Relaxed structures from a DFT study of a Se vacancy near the interface of amorphous Al2O3 on monolayer WSe2

They can include metastable forms and reference structures, such as a clean host or a free molecule. Learned potentials proposed many of the starting structures, and made any amorphous part.

A periodic cell (Al64H8O100Se31W16), relaxed in r2SCAN+rVV10:
219
Lattice="13.1978 0 0 0 11.4296 0 0 0 19.3007" pbc="T T T"
Se 10.353 0.699 1.419
Se 0.445 0.65 1.593
Se 3.748 0.677 1.598
Se 7.068 0.675 1.569
Se 2.089 3.539 1.597
Se 5.403 3.536 1.599
Se 8.722 3.546 1.598
Se 11.948 3.574 1.645
Se 0.418 6.397 1.616
Se 3.744 6.38 1.586
Se 7.064 6.393 1.593
Se 10.343 6.421 1.636
Se 2.09 9.245 1.595
Se 5.399 9.256 1.584
Se 8.696 9.289 1.557
Se 11.999 9.291 1.568
W 10.335 2.46 3.207
W 7.079 2.575 3.248
W 3.752 8.284 3.245
W 7.058 8.316 3.242
W 10.346 8.356 3.243
W 8.807 11.229 3.173
W 11.888 11.227 3.184
W 0.426 2.576 3.251
W 3.744 2.583 3.266
W 2.086 5.444 3.264
W 5.408 5.446 3.261
W 8.707 5.446 3.283
W 11.974 5.459 3.307
W 0.427 8.315 3.262
W 2.098 11.149 3.263
W 5.416 11.159 3.256
Se 0.366 0.676 4.876
Se 3.757 0.682 4.933
Se 7.154 0.676 4.89
Se 2.078 3.532 4.926
Se 5.418 3.529 4.921
Se 8.746 3.462 4.918
Se 11.939 3.454 4.919
Se 0.435 6.401 4.945
Se 3.748 6.383 4.922
Se 7.057 6.412 4.928
Se 10.335 6.455 4.939
Se 2.102 9.232 4.909
Se 5.399 9.249 4.909
Se 8.729 9.349 4.872
Se 11.944 9.365 4.899
H 1.509 8.122 7.101
H 1.788 11.23 7.131
H 9.594 6.28 7.425
O 12.368 0.652 7.689
H 7.503 8.559 7.712
O 7.021 9.404 7.776
O 9.767 10.333 7.763
O 1.541 10.589 7.81
O 1.454 2.235 7.899
O 9.507 5.475 7.941
O 1.398 7.699 7.968
Al 10.676 0.453 8.126
O 6.928 6.185 8.148
O 4.282 7.552 8.094
O 9.153 1.199 8.21
O 6.673 0.507 8.31
O 7.118 3.444 8.314
O 12.076 6.076 8.338
O 12.206 9.032 8.322
O 4.336 1.978 8.392
Al 13.024 2.226 8.449
O 11.723 3.305 8.367
Al 8.082 10.93 8.358
O 4.446 4.781 8.52
Al 5.375 8.981 8.473
O 4.277 10.349 8.597
Al 13.061 10.628 8.589
Al 5.424 3.341 8.693
Al 12.938 7.451 8.701
Al 10.973 4.804 8.838
Al 7.993 5.01 8.818
Al 5.417 6.355 8.887
Al 5.109 0.459 8.98
Al 2.791 7.379 9.02
Al 10.63 9.473 9.03
Al 2.664 2.051 9.067
Al 8.3 2.386 9.105
Al 2.507 10.325 9.369
O 9.362 3.746 9.542
O 11.408 11.06 9.661
O 2.347 5.896 9.83
O 5.977 8.069 9.821
O 9.816 8.243 9.871
O 2.758 0.523 10.017
O 0.781 10.133 10.025
O 8.409 10.523 10.099
O 0.011 1.766 10.219
Al 3.645 4.662 10.176
O 2.944 8.712 10.206
O 2.517 3.234 10.41
O 5.332 3.419 10.523
O 0.17 7.47 10.458
O 7.78 1.78 10.645
O 4.958 5.959 10.644
O 5.152 0.658 10.725
O 7.643 5.064 10.664
O 10.69 5.544 10.654
Al 1.055 6.018 11.105
Al 8.577 8.999 11.114
Al 12.009 0.759 11.153
Al 9.277 4.47 11.242
O 0.112 4.492 11.251
Al 10.746 7.291 11.277
Al 8.601 0.319 11.444
Al 0.035 9.244 11.375
Al 6.186 1.849 11.549
Al 0.957 2.831 11.493
Al 5.8 7.701 11.498
Al 6.066 4.783 11.585
Al 3.575 0.634 11.661
O 10.289 0.962 11.652
O 11.508 8.894 11.7
O 9.133 7.495 11.977
Al 3.043 8.691 11.998
O 6.95 8.964 12.023
O 10.492 3.506 12.157
Al 11.777 4.757 12.165
O 12.688 10.866 12.245
O 3.659 10.384 12.399
O 1.929 1.036 12.542
O 2.083 6.249 12.463
O 1.362 8.899 12.546
O 9.125 10.127 12.483
O 7.108 0.464 12.56
O 12.613 1.881 12.639
O 6.656 3.326 12.646
O 6.494 6.394 12.639
O 11.734 6.512 12.645
O 4.436 7.828 12.639
O 4.37 1.92 12.792
O 4.57 4.805 13.024
O 1.855 3.496 13.051
O 8.801 5.141 13.123
Al 10.885 10.04 13.067
Al 10.642 1.957 13.22
Al 8.157 6.78 13.161
Al 0.377 0.54 13.473
Al 7.425 9.692 13.606
Al 2.697 5.154 13.699
O 8.788 2.236 13.777
O 12.281 4.323 13.818
Al 5.063 6.508 13.81
Al 2.802 1.996 13.887
Al 5.259 3.251 13.916
Al 8.01 3.805 13.899
O 10.867 0.118 14.05
Al 7.567 1.036 14.144
Al 4.014 10.413 14.129
Al 11.876 7.111 14.277
Al 1.244 9.015 14.287
Al 0.548 3.596 14.361
O 7.954 8.07 14.353
O 11.04 8.73 14.37
O 5.645 9.995 14.621
O 0.559 10.592 14.707
O 1.012 1.908 14.848
O 3.627 6.237 14.832
O 2.944 9.14 14.844
O 7.995 10.908 14.795
O 3.401 0.496 14.861
O 6.203 1.85 14.932
O 6.614 4.354 14.862
O 0.281 7.686 14.941
O 11.049 2.362 14.974
O 3.726 3.239 14.95
O 1.473 4.956 15.023
Al 11.278 4.103 15.315
O 11.166 5.989 15.457
O 5.91 6.998 15.459
Al 10.712 0.697 15.736
O 9.472 4.22 15.909
Al 7.634 7.681 16.095
Al 10.636 8.991 16.115
O 12.872 3.658 16.234
Al 4.46 6.475 16.347
O 9.029 1.248 16.411
Al 5.838 10.19 16.401
O 12.321 0.576 16.544
O 9.484 7.75 16.525
O 10.002 10.522 16.542
Al 0.269 10.624 16.537
Al 8.31 10.956 16.547
Al 3.291 0.564 16.635
Al 0.366 1.905 16.644
Al 6.693 4.747 16.566
Al 6.155 1.811 16.707
Al 3.693 3.527 16.71
Al 0.958 4.866 16.699
Al 9.73 5.978 16.658
Al 3.099 9.005 16.663
Al 0.258 7.856 16.766
O 7.254 9.261 16.829
O 7.843 6.023 16.885
O 12.225 9.121 16.881
Al 9.043 2.869 17.016
O 4.917 4.84 16.994
O 1.415 9.22 17.006
O 4.142 10.43 16.964
O 6.666 0.196 17.084
O 1.587 0.548 17.069
O 4.403 1.918 17.162
O 7.227 3.152 17.262
O 2.098 3.68 17.34
O 3.805 7.645 17.367
O 0.444 6.317 17.463
O 10.602 5.512 18.114
O 10.327 2.911 18.203
H 11.508 5.843 18.172
O 12.921 2.232 18.393
H 11.929 2.438 18.364
H 10.521 3.872 18.366
H 0.159 2.916 18.921

A periodic cell (Al64H8O100Se31W16, charge +1, net moment 1 μB), relaxed in r2SCAN+rVV10:
219
Lattice="13.1978 0 0 0 11.4296 0 0 0 19.3007" pbc="T T T"
Se 10.322 0.74 1.402
Se 0.418 0.698 1.588
Se 3.714 0.726 1.603
Se 7.031 0.722 1.565
Se 2.056 3.581 1.595
Se 5.37 3.579 1.597
Se 8.695 3.587 1.615
Se 0.395 6.445 1.595
Se 3.711 6.422 1.593
Se 7.021 6.444 1.585
Se 10.305 6.458 1.641
Se 2.055 9.291 1.596
Se 5.368 9.304 1.579
Se 8.663 9.336 1.552
Se 11.968 9.334 1.557
Se 11.915 3.61 1.661
W 10.303 2.461 3.227
W 3.724 8.336 3.245
W 7.026 8.362 3.242
W 10.316 8.404 3.24
W 8.775 11.283 3.165
W 11.861 11.272 3.176
W 0.399 2.62 3.256
W 3.71 2.638 3.271
W 7.042 2.622 3.251
W 2.041 5.48 3.264
W 5.381 5.484 3.263
W 8.639 5.508 3.29
W 11.98 5.526 3.306
W 0.385 8.353 3.259
W 2.062 11.196 3.264
W 5.383 11.203 3.257
Se 0.331 0.72 4.88
Se 3.723 0.728 4.934
Se 7.121 0.721 4.891
Se 8.716 3.51 4.916
Se 11.904 3.505 4.916
Se 2.045 3.576 4.939
Se 5.384 3.574 4.93
Se 3.714 6.428 4.917
Se 7.01 6.468 4.942
Se 10.305 6.5 4.929
Se 2.066 9.278 4.904
Se 5.369 9.299 4.913
Se 8.7 9.403 4.868
Se 11.913 9.413 4.896
Se 0.413 6.453 4.96
H 1.512 8.232 7.161
H 1.764 11.32 7.213
H 9.608 6.317 7.491
O 12.364 0.637 7.684
H 7.501 8.507 7.763
O 7.029 9.36 7.772
O 9.771 10.309 7.759
O 1.539 10.588 7.805
O 1.464 2.179 7.881
O 9.519 5.47 7.935
O 1.409 7.702 7.966
Al 10.675 0.43 8.132
O 6.938 6.166 8.13
O 4.293 7.534 8.089
O 9.154 1.181 8.196
O 6.667 0.459 8.277
O 11.752 3.31 8.336
O 7.132 3.424 8.305
O 12.085 6.076 8.309
O 12.213 9.021 8.313
O 4.346 1.959 8.382
Al 13.032 2.208 8.445
Al 8.084 10.899 8.359
O 4.459 4.761 8.509
Al 5.38 8.964 8.484
O 4.275 10.327 8.592
Al 13.06 10.618 8.602
Al 5.437 3.32 8.696
Al 12.948 7.443 8.705
Al 10.992 4.799 8.832
Al 8.005 4.994 8.813
Al 5.43 6.336 8.886
Al 5.112 0.436 8.973
Al 2.802 7.364 9.019
Al 10.636 9.453 9.032
Al 2.674 2.03 9.063
Al 8.321 2.375 9.104
Al 2.509 10.305 9.375
O 9.382 3.733 9.531
O 11.412 11.042 9.66
O 2.347 5.878 9.813
O 5.991 8.043 9.822
O 9.822 8.219 9.866
O 2.764 0.505 10.013
O 0.785 10.11 10.027
O 8.418 10.503 10.096
O 0.014 1.749 10.21
Al 3.648 4.646 10.165
O 2.954 8.692 10.208
O 2.518 3.219 10.395
O 5.339 3.4 10.518
O 0.17 7.449 10.459
O 7.784 1.757 10.63
O 10.708 5.531 10.644
O 4.961 5.938 10.637
O 5.16 0.637 10.716
O 7.652 5.044 10.653
Al 1.065 6 11.1
Al 8.587 8.982 11.117
Al 12.015 0.747 11.157
O 0.122 4.475 11.249
Al 9.291 4.46 11.236
Al 10.757 7.275 11.278
Al 8.609 0.302 11.442
Al 0.04 9.227 11.382
Al 6.192 1.829 11.542
Al 0.965 2.812 11.493
Al 5.812 7.689 11.503
O 10.295 0.95 11.649
Al 6.07 4.767 11.579
Al 3.583 0.613 11.659
O 11.512 8.88 11.696
O 9.144 7.477 11.976
Al 3.049 8.664 12.002
O 6.96 8.952 12.024
O 10.502 3.492 12.152
Al 11.789 4.741 12.167
O 12.694 10.851 12.246
O 3.663 10.364 12.397
O 1.936 1.024 12.537
O 2.103 6.237 12.451
O 1.367 8.88 12.549
O 9.134 10.114 12.482
O 7.116 0.454 12.554
O 12.623 1.868 12.633
O 6.663 3.308 12.637
O 6.506 6.376 12.633
O 11.741 6.496 12.647
O 4.449 7.811 12.642
O 4.38 1.901 12.786
O 1.867 3.483 13.047
O 4.582 4.788 13.023
O 8.812 5.123 13.117
Al 10.893 10.026 13.068
Al 10.649 1.945 13.222
Al 8.168 6.763 13.162
Al 0.385 0.526 13.472
Al 7.435 9.675 13.61
Al 2.712 5.142 13.693
O 8.797 2.223 13.782
O 12.291 4.309 13.819
Al 5.079 6.49 13.81
Al 2.812 1.982 13.882
Al 5.266 3.234 13.912
Al 8.009 3.786 13.875
O 10.877 0.107 14.049
Al 7.571 1.022 14.138
Al 4.023 10.397 14.126
Al 11.888 7.096 14.279
Al 1.253 9.002 14.288
Al 0.562 3.585 14.358
O 7.967 8.055 14.354
O 11.054 8.717 14.37
O 5.655 9.981 14.62
O 0.567 10.58 14.71
O 1.016 1.895 14.845
O 3.641 6.222 14.832
O 2.953 9.126 14.846
O 8.004 10.899 14.794
O 3.407 0.481 14.857
O 6.209 1.836 14.928
O 3.734 3.223 14.948
O 6.629 4.34 14.856
O 0.293 7.673 14.946
O 11.063 2.349 14.978
O 1.485 4.946 15.018
Al 11.293 4.092 15.318
O 11.188 5.979 15.47
O 5.927 6.977 15.462
Al 10.72 0.682 15.736
O 9.505 4.213 15.939
Al 7.648 7.667 16.098
Al 10.648 8.976 16.114
O 12.888 3.648 16.24
Al 4.473 6.462 16.347
O 9.049 1.236 16.43
Al 5.848 10.179 16.4
O 9.496 7.738 16.53
O 10.011 10.507 16.541
Al 0.277 10.609 16.538
Al 8.32 10.945 16.546
Al 3.298 0.554 16.63
O 12.324 0.559 16.555
Al 0.361 1.888 16.636
Al 6.708 4.737 16.558
Al 6.163 1.801 16.703
Al 3.706 3.52 16.707
Al 0.976 4.863 16.694
Al 9.751 5.967 16.672
Al 3.111 8.993 16.662
Al 0.268 7.844 16.767
O 7.262 9.248 16.831
O 7.859 6.01 16.897
O 12.235 9.108 16.887
Al 9.054 2.86 17.026
O 4.934 4.828 16.994
O 1.426 9.207 17.014
O 4.15 10.42 16.966
O 6.677 0.186 17.086
O 1.593 0.543 17.073
O 4.411 1.907 17.162
O 7.237 3.14 17.262
O 2.122 3.699 17.359
O 3.819 7.633 17.37
O 0.451 6.305 17.474
O 10.63 5.529 18.143
H 11.551 5.825 18.142
O 10.314 2.921 18.247
O 12.916 2.243 18.398
H 11.923 2.452 18.358
H 10.514 3.886 18.384
H 0.155 2.97 18.86

A periodic cell (Al64H8O100Se31W16, charge -1, net moment 1 μB), relaxed in r2SCAN+rVV10:
219
Lattice="13.1978 0 0 0 11.4296 0 0 0 19.3007" pbc="T T T"
Se 10.582 0.582 1.451
Se 0.687 0.568 1.577
Se 3.968 0.577 1.61
Se 7.276 0.579 1.592
Se 2.291 3.436 1.612
Se 5.602 3.44 1.614
Se 8.91 3.448 1.627
Se 0.627 6.271 1.639
Se 3.954 6.275 1.605
Se 7.28 6.292 1.618
Se 2.301 9.135 1.603
Se 12.214 9.135 1.562
Se 5.615 9.153 1.604
Se 8.914 9.199 1.602
Se 12.133 3.457 1.701
Se 10.556 6.31 1.676
W 10.457 2.334 3.248
W 12.166 11.074 3.159
W 9.004 11.191 3.215
W 0.644 2.463 3.272
W 3.947 2.484 3.279
W 7.262 2.484 3.275
W 2.3 5.333 3.285
W 5.615 5.345 3.281
W 8.911 5.336 3.313
W 12.185 5.351 3.339
W 0.641 8.197 3.272
W 3.96 8.182 3.258
W 7.267 8.213 3.263
W 10.565 8.246 3.271
W 2.312 11.047 3.262
W 5.628 11.061 3.274
Se 0.584 0.556 4.883
Se 3.961 0.578 4.942
Se 7.346 0.593 4.932
Se 12.123 3.325 4.929
Se 2.284 3.424 4.946
Se 5.604 3.434 4.944
Se 3.958 6.285 4.939
Se 2.312 9.133 4.918
Se 5.601 9.146 4.92
Se 8.938 9.265 4.888
Se 12.174 9.253 4.914
Se 8.916 3.359 4.972
Se 0.652 6.291 4.968
Se 7.265 6.312 4.95
Se 10.544 6.346 4.968
H 1.744 11.138 7.04
H 1.463 8.046 7.063
H 9.544 6.282 7.381
H 7.475 8.659 7.638
O 12.338 0.68 7.675
O 6.98 9.484 7.782
O 9.725 10.382 7.763
O 1.504 10.596 7.804
O 1.402 2.313 7.909
O 9.455 5.509 7.944
O 1.341 7.717 7.969
Al 10.641 0.502 8.106
O 6.872 6.219 8.15
O 4.228 7.592 8.093
O 9.116 1.241 8.22
O 6.646 0.596 8.348
O 7.06 3.487 8.316
O 12.149 9.056 8.335
O 4.283 2.017 8.394
Al 12.973 2.26 8.439
O 11.646 3.308 8.386
O 12.036 6.082 8.363
Al 8.046 10.994 8.35
O 4.386 4.822 8.523
Al 5.335 9.018 8.456
O 4.247 10.392 8.598
Al 13.021 10.649 8.566
Al 5.367 3.383 8.683
Al 12.883 7.473 8.697
Al 10.91 4.821 8.837
Al 7.94 5.045 8.814
Al 5.361 6.392 8.88
Al 5.067 0.506 8.982
Al 2.737 7.412 9.017
Al 10.578 9.52 9.03
Al 2.611 2.091 9.065
Al 8.228 2.412 9.099
Al 2.466 10.362 9.353
O 9.295 3.778 9.541
O 11.366 11.103 9.653
O 2.305 5.933 9.845
O 5.931 8.11 9.81
O 9.762 8.286 9.868
O 2.709 0.559 10.011
O 0.735 10.174 10.015
O 8.359 10.567 10.095
O 13.163 1.803 10.218
Al 3.601 4.694 10.185
O 2.895 8.752 10.197
O 2.47 3.267 10.419
O 5.275 3.464 10.521
O 0.125 7.506 10.455
O 4.914 6.003 10.644
O 5.101 0.702 10.728
O 7.734 1.827 10.661
O 7.589 5.105 10.666
O 10.627 5.573 10.656
Al 11.96 0.789 11.139
Al 1.001 6.051 11.105
Al 8.516 9.037 11.101
O 0.055 4.526 11.247
Al 9.215 4.495 11.24
Al 10.684 7.325 11.269
Al 8.55 0.357 11.442
Al 13.183 9.279 11.361
Al 0.902 2.868 11.486
Al 5.741 7.726 11.483
O 10.241 0.99 11.646
Al 6.138 1.887 11.556
Al 6.018 4.818 11.586
Al 3.522 0.675 11.656
O 11.457 8.924 11.694
O 9.073 7.531 11.968
Al 2.993 8.742 11.986
O 6.889 8.996 12.013
O 10.436 3.537 12.154
Al 11.718 4.79 12.16
O 12.637 10.898 12.235
O 3.61 10.425 12.395
O 1.878 1.065 12.541
O 2.01 6.273 12.476
O 1.312 8.934 12.536
O 9.068 10.157 12.476
O 7.055 0.493 12.563
O 12.559 1.911 12.638
O 6.433 6.428 12.639
O 11.674 6.545 12.639
O 4.375 7.862 12.626
O 6.603 3.364 12.651
O 4.315 1.956 12.793
O 4.509 4.839 13.02
O 1.795 3.524 13.05
O 8.744 5.178 13.123
Al 10.828 10.068 13.058
Al 10.588 1.985 13.21
Al 8.097 6.814 13.15
Al 0.324 0.568 13.466
Al 7.364 9.727 13.592
Al 2.634 5.178 13.703
O 8.733 2.266 13.761
O 12.223 4.356 13.814
Al 4.996 6.545 13.801
Al 2.746 2.028 13.886
Al 5.208 3.287 13.915
Al 7.979 3.845 13.934
O 10.809 0.144 14.041
Al 7.519 1.066 14.148
Al 3.955 10.446 14.127
Al 11.813 7.138 14.272
O 7.89 8.104 14.342
Al 1.188 9.037 14.278
Al 0.487 3.62 14.36
O 10.977 8.758 14.362
O 5.585 10.025 14.615
O 0.504 10.616 14.695
O 0.959 1.935 14.844
O 3.562 6.268 14.826
O 2.886 9.17 14.838
O 7.936 10.93 14.788
O 3.348 0.528 14.86
O 6.15 1.88 14.931
O 3.671 3.272 14.946
O 6.551 4.386 14.864
O 0.218 7.711 14.932
O 10.987 2.39 14.963
O 1.414 4.975 15.03
Al 11.216 4.127 15.309
O 11.091 6.011 15.445
O 5.839 7.04 15.448
Al 10.654 0.725 15.726
O 9.374 4.238 15.855
Al 7.564 7.713 16.08
Al 10.573 9.021 16.108
O 12.803 3.679 16.231
Al 4.396 6.504 16.34
O 8.953 1.274 16.375
Al 5.778 10.216 16.397
O 12.267 0.602 16.517
O 9.418 7.779 16.507
O 9.942 10.554 16.536
Al 0.21 10.65 16.527
Al 8.248 10.98 16.541
Al 3.234 0.589 16.635
Al 0.32 1.931 16.649
Al 6.625 4.769 16.57
Al 9.648 6.005 16.632
Al 6.095 1.836 16.706
Al 3.628 3.55 16.708
Al 0.888 4.881 16.706
Al 3.038 9.033 16.66
Al 0.197 7.881 16.762
O 7.194 9.289 16.819
O 7.771 6.054 16.861
O 12.163 9.146 16.866
Al 8.977 2.89 16.992
O 4.849 4.867 16.988
O 1.352 9.244 16.993
O 4.082 10.454 16.957
O 6.605 0.221 17.077
O 1.532 0.562 17.055
O 4.344 1.944 17.155
O 7.167 3.177 17.258
O 2.023 3.674 17.323
O 3.742 7.671 17.36
O 0.389 6.342 17.452
O 10.29 2.904 18.139
O 10.48 5.5 18.087
H 11.349 5.886 18.247
H 10.474 3.856 18.344
O 12.865 2.197 18.386
H 11.872 2.392 18.36
H 0.07 2.829 18.999

A periodic cell (Al64H8O100Se31W16), relaxed in r2SCAN+rVV10:
219
Lattice="13.1978 0 0 0 11.4296 0 0 0 19.3007" pbc="T T T"
Se 9.877 0.521 1.356
Se 6.59 0.495 1.517
Se 13.162 0.471 1.54
Se 8.262 3.36 1.543
Se 6.586 6.212 1.549
Se 4.925 9.077 1.542
Se 8.218 9.107 1.498
Se 11.526 9.103 1.503
Se 3.277 0.503 1.556
Se 1.624 3.371 1.584
Se 4.93 3.362 1.554
Se 11.495 3.38 1.612
Se 3.268 6.208 1.551
Se 9.865 6.221 1.579
Se 13.141 6.21 1.573
Se 1.62 9.064 1.552
W 8.335 11.047 3.114
W 11.407 11.036 3.123
W 9.866 2.271 3.157
W 3.281 2.406 3.229
W 6.609 2.396 3.195
W 13.152 2.387 3.218
W 1.61 5.278 3.235
W 4.933 5.269 3.219
W 8.23 5.261 3.234
W 3.284 8.111 3.211
W 6.588 8.137 3.196
W 13.144 8.133 3.21
W 9.871 8.171 3.177
W 1.62 10.972 3.212
W 4.946 10.98 3.211
W 11.502 5.276 3.263
Se 6.688 0.497 4.838
Se 13.074 0.474 4.821
Se 8.271 9.173 4.813
Se 11.46 9.178 4.842
Se 3.284 0.502 4.885
Se 8.278 3.276 4.865
Se 11.463 3.268 4.879
Se 1.607 3.356 4.885
Se 4.957 3.352 4.878
Se 3.28 6.212 4.892
Se 6.585 6.232 4.885
Se 13.152 6.235 4.91
Se 9.854 6.279 4.878
Se 1.614 9.059 4.858
Se 4.942 9.078 4.872
H 2.011 11.08 7.033
H 1.486 8.178 7.134
H 9.721 6.276 7.46
H 7.542 8.862 7.495
O 9.612 10.095 7.629
O 12.699 0.816 7.748
O 6.963 9.606 7.727
O 1.701 10.582 7.801
O 1.729 2.558 7.973
O 9.63 5.463 7.966
O 1.418 7.669 7.96
O 4.353 7.608 8.087
O 9.393 1.193 8.226
O 7.027 6.176 8.167
O 7.211 3.481 8.285
O 12.295 9.084 8.27
Al 8.273 10.974 8.333
O 6.966 0.751 8.445
Al 11.087 1.263 8.413
O 4.523 2.031 8.417
O 12.238 5.923 8.397
Al 0.161 2.323 8.535
O 11.721 3.026 8.517
Al 5.43 9.039 8.478
Al 13.167 10.674 8.547
O 4.521 4.853 8.563
O 4.436 10.475 8.628
Al 5.536 3.443 8.727
Al 12.942 7.439 8.696
Al 8.1 4.999 8.831
Al 11.022 4.741 8.917
Al 5.522 6.425 8.896
Al 10.681 9.641 8.87
Al 5.336 0.546 9.01
Al 8.266 2.265 9.033
Al 2.846 7.444 8.993
Al 2.891 2.158 9.141
Al 2.63 10.418 9.376
O 9.441 3.702 9.527
O 11.535 11.235 9.58
O 6.07 8.113 9.798
O 2.431 5.987 9.861
O 10.121 8.391 9.926
O 2.872 0.611 10.047
O 0.885 10.182 9.992
O 8.553 10.579 10.109
Al 3.745 4.782 10.23
O 3.055 8.787 10.178
O 0.221 1.856 10.283
O 2.703 3.314 10.503
O 5.497 3.47 10.545
O 0.16 7.499 10.467
O 7.943 1.85 10.704
O 7.775 5.094 10.672
O 10.798 5.541 10.669
O 5.09 6.018 10.668
O 5.298 0.725 10.751
Al 1.127 6.083 11.128
Al 8.771 9.052 11.102
Al 12.195 0.811 11.198
Al 9.38 4.447 11.245
O 0.233 4.525 11.272
Al 10.943 7.362 11.283
Al 0.159 9.336 11.391
Al 8.75 0.369 11.457
Al 5.942 7.741 11.485
Al 6.343 1.907 11.587
Al 1.14 2.895 11.563
Al 6.207 4.826 11.605
Al 3.717 0.71 11.682
O 10.457 0.982 11.671
O 9.293 7.527 11.945
O 11.682 8.954 11.87
Al 3.187 8.768 11.974
O 7.109 8.989 11.998
O 10.62 3.517 12.167
Al 11.888 4.779 12.188
O 12.934 10.957 12.219
O 3.785 10.453 12.402
O 2.179 6.279 12.475
O 1.506 8.931 12.529
O 9.248 10.162 12.512
O 7.249 0.493 12.583
O 2.078 1.131 12.566
O 6.63 6.44 12.641
O 4.568 7.887 12.619
O 12.742 1.931 12.69
O 6.799 3.378 12.68
O 11.861 6.532 12.664
O 4.515 1.977 12.823
O 4.7 4.859 13.043
O 1.992 3.562 13.107
O 8.936 5.177 13.127
Al 8.306 6.823 13.134
Al 10.784 1.984 13.243
Al 10.957 10.036 13.158
Al 0.535 0.594 13.494
Al 7.567 9.73 13.587
Al 2.815 5.216 13.723
O 8.926 2.269 13.789
O 12.405 4.355 13.841
Al 5.193 6.566 13.805
Al 2.952 2.058 13.925
Al 5.405 3.308 13.942
Al 8.172 3.854 13.953
O 11.01 0.135 14.079
Al 4.139 10.461 14.135
Al 7.708 1.068 14.169
Al 11.985 7.147 14.296
O 8.096 8.1 14.347
Al 1.371 9.049 14.274
Al 0.677 3.65 14.408
O 11.122 8.743 14.448
O 5.768 10.033 14.618
O 0.694 10.63 14.715
O 3.753 6.307 14.831
O 3.069 9.184 14.84
O 8.127 10.927 14.805
O 3.529 0.541 14.88
O 6.339 1.883 14.949
O 1.152 1.957 14.881
O 6.745 4.394 14.888
O 0.394 7.735 14.947
O 11.175 2.39 15.005
O 3.873 3.288 14.984
O 1.605 5.014 15.065
Al 11.399 4.135 15.331
O 11.275 6.016 15.471
O 6.038 7.043 15.46
Al 10.838 0.726 15.763
O 9.559 4.249 15.875
Al 7.756 7.713 16.09
Al 10.755 9.019 16.189
O 13 3.702 16.253
Al 4.589 6.519 16.348
O 9.133 1.274 16.395
Al 5.962 10.22 16.396
Al 0.402 10.66 16.549
O 12.45 0.609 16.562
Al 6.81 4.781 16.589
O 9.597 7.782 16.574
O 10.124 10.561 16.59
Al 8.427 10.979 16.558
Al 3.415 0.599 16.655
Al 6.272 1.836 16.719
Al 0.49 1.942 16.668
Al 3.822 3.567 16.744
Al 1.087 4.909 16.737
Al 9.843 6.01 16.669
Al 3.228 9.041 16.657
Al 0.389 7.899 16.775
O 7.373 9.29 16.829
O 7.962 6.055 16.902
O 12.357 9.16 16.919
Al 9.137 2.896 16.993
O 5.038 4.889 17.012
O 1.547 9.258 17.009
O 4.268 10.463 16.967
O 6.786 0.222 17.094
O 1.712 0.584 17.092
O 4.525 1.95 17.186
O 7.335 3.181 17.276
O 2.228 3.724 17.376
O 3.93 7.684 17.372
O 0.563 6.363 17.487
O 10.749 5.529 18.104
H 11.662 5.85 18.132
O 10.412 2.945 18.175
H 10.621 3.903 18.339
O 13.027 2.283 18.404
H 12.039 2.485 18.371
H 0.276 2.933 18.968
